DFT results

compound  symmetry  system  theory  remark  result
Li5NBr2  Immm, No. 71  at 4 GPa  DFT-HSE06  -  calculated band gap 3.60 eV
Ru4NiAl5  P4/mmm  -  PET-OMat-S (machine-learned potential)  -  modulus of rigidity (Hill average) 96.31 GPa; aggregate Young's modulus Y (VRH) 246.1 GPa; elastic tensor component C11 275.4 GPa; elastic tensor component C12 141.0 GPa; elastic tensor component C13 134.2 GPa; elastic tensor component C33 292.6 GPa
HgZn4STe4  R3m  +0.5% uniaxial strain along [1-100]  DFT-r2SCAN  -  mean ε_trans -0.149 %
Ta2NbN3  Amm2, No. 38  -  DFT-PBEsol  -  enthalpy of formation -1.33 eV per atom
CsRb2InCl4  P2/m, No. 10  -  DFT-r2SCAN  -  electron band mass 0.72 mₑ
Ti2ZnN MAX phase  -  -  AM05  -  mean atomic volume 12.8 Å3/atom
Mg4SnGeO8  F-43m, No. 216  -  MACE-MPA-0 (machine-learned potential)  -  modulus of rigidity (Hill average) 79.30 GPa; aggregate Young's modulus Y (VRH) 203.1 GPa; elastic tensor component C11 230.9 GPa; elastic tensor component C12 116.1 GPa; elastic tensor component C44 98.47 GPa; VRH Poisson's ratio 0.281
Fr4ZnSb2  R-3m, No. 166  -  PBEsol+SOC  -  calculated band gap 0.46 eV
Li4MgN2  R-3m, No. 166  -  DFT-HSE06  -  electron band mass 0.23 mₑ
LuRhH6  R-3m  -  DFT-PBEsol  -  calculated density 7.777 g/cm^3; average nearest-neighbour interatomic distance 1.727 Å; lattice parameter a 4.307 Å; lattice parameter c 11.32 Å; average of the 12 shortest interatomic distances from the Lu site 2.366 Å
NiRh2Ga3  P4/mmm, No. 123  -  DFT-HSE06  -  min. optical phonon freq. at Γ (imag. as negative) 83.42 cm^-1
FeNi2Cu  P4/mmm, No. 123  -  TM  -  mean atomic volume 10.9 Å3/atom
Cs2KZrOH5  I4mm, No. 107  -1% uniaxial strain parallel to [100]  DFT (LDA)  -  calculated direct band gap 2.100 eV
MgZn2S3  Cmc21  -  DFT-PBEsol  without LO-TO splitting  highest-frequency Γ mode without LO–TO splitting 379 cm^-1
ZrTiNi6  Cmmm, No. 65  -  SevenNet-0 (machine-learned potential)  -  mean atomic volume 12.5 Å3/atom
Hf4GeSi  I422, No. 97  -  DFT-PBEsol  -  elastic tensor component C33 265.4 GPa; elastic tensor component C44 122.2 GPa; directionally averaged bare plasma frequency 3.661 eV; free-carrier plasma energy in the ab plane 2.853 eV; intraband plasma energy for polarisation parallel to the c axis 4.892 eV; orientationally averaged ρλ figure of merit 18.21 10⁻¹⁶ Ω m²
FeAsS  P21/c  at 1.5 GPa  DFT-PBEsol  -  modulus of rigidity (Hill average) 133.0 GPa; aggregate Young's modulus Y (VRH) 317.2 GPa; VRH Poisson's ratio 0.193; polycrystalline P-wave velocity 7.303 km/s; aggregate shear-wave velocity V_S 4.506 km/s
Hf2TiRh3  P4/mmm  -  PET-OMat-S (machine-learned potential)  without LO-TO splitting  highest-frequency Γ mode without LO–TO splitting 223 cm^-1
Nb2Pd  Fmmm, No. 69  -1% biaxial strain parallel to (100)  DFT-HSE06  -  mean atomic volume 16.5 Å3/atom
ZrIrAl  P63/mmc, No. 194  -  DFT-PBEsol  without LO-TO splitting  highest-frequency Γ mode without LO–TO splitting 344 cm^-1
Rh3Ga  Pm-3m, No. 221  -  DFT-HSE06  -  incompressibility 241 GPa
TiSiTa2C4  P2/m, No. 10  -  r2SCAN+D3(BJ)+SOC  -  mean atomic volume 10.1 Å3/atom
InBiO2  P63/mmc, No. 194  -  SevenNet-0 (machine-learned potential)  -  mean atomic volume 17.5 Å3/atom
SrCa2Al  P4mm  -  PET-OMAD-S (machine-learned potential)  -  elastic tensor component C44 18.29 GPa; VRH Poisson's ratio 0.261; polycrystalline P-wave velocity 4.013 km/s; aggregate shear-wave velocity V_S 2.283 km/s; elastic-constant Debye temperature T_D 230.9 K
La2SnN  R-3m  on the lattice of Y2SnN  DFT-HSE06  -  density of states within about 0.2 eV of the Fermi energy 0.281 states/eV per atom; ⟨v_F⟩ 5.690 10⁵ m/s
Ca6MgCd3Ga2  I4mm  -  DFT-PBEsol  -  mean atomic volume 26.1 Å3/atom
Li5TaO5  C2/m  -  DFT-HSE06  -  enthalpy of formation -2.42 eV per atom
LaNi4Ge  Cmmm  -  DFT-PBEsol  -  mean atomic volume 14.3 Å3/atom
KRbLaSbSe4  P2/m, No. 10  -  DFT-PBEsol  -  mean atomic volume 31.0 Å3/atom
C49 HfGe2  -  -1% uniaxial strain parallel to [001]  DFT-r2SCAN  -  min. optical phonon freq. at Γ (imag. as negative) 76.67 cm^-1
CsKNa3H5  Cm, No. 8  -  DFT-r2SCAN  -  ⟨ε_∞⟩ 2.809; polarization-averaged long-wavelength refractive index 1.676
Zn2Cd3S3Se2  R3m, No. 160  -  DFT-r2SCAN  -  directionally averaged hole effective mass (harmonic mean) 0.388 mₑ